B3LYP-D4/C-PCM with no outer waters gives [Ce(H<sub>2</sub>NSO<sub>3</sub>)(H<sub>2</sub>O)<sub>8</sub>]²⁺ in aqueous solution (tricapped trigonal prismatic, doublet, ligand bound by 1 sulfuryl O; ligand, in any protonation state: sulfamate) a Ce–O(sulfuryl) bond length of 2.565 Å, a r<sub>min</sub>(Ce–O<sub>water</sub>) of 2.572 Å and a Ce–H2O bond length (max) of 2.622 Å.
r2SCAN+rVV10 gives w-ZnO with 4.17% Ce and 4.17% compensating vacancies on the cation sublattice (zero stress, one Zn<sub>44</sub>Ce<sub>2</sub>O<sub>48</sub> special quasirandom structure (SQS)) (remark: not checked against measurements) a k<sub>t</sub>^2 of 6.1 %.